Calculated properties

crystal	space group	case	functional	result
3C-silicon carbide	F-43m, no. 216	-	r2SCAN	total-energy difference E − E_R3m 0.00 meV atom⁻¹
cubic antiperovskite Ca3SnO	-	sheared by +2.25% between the [001] and [110] axes	SevenNet-l3i5 (machine-learned potential)	lowest q = 0 optical phonon frequency ν_opt (minus sign if imaginary) 101.0 1/cm